Calculated properties

Within rVV10, trigonal Pt2ZrS2Te4 (P3m1, trigonal) is found to have a lowest optical phonon at the zone centre (negative if imaginary) of 24.17 cm⁻¹.

monoclinic MgLiRbO2 (C2/m, monoclinic) was studied in TASK (remark: doubtful), where its hole mass (harmonic mean over directions) equals 3.730 m_e.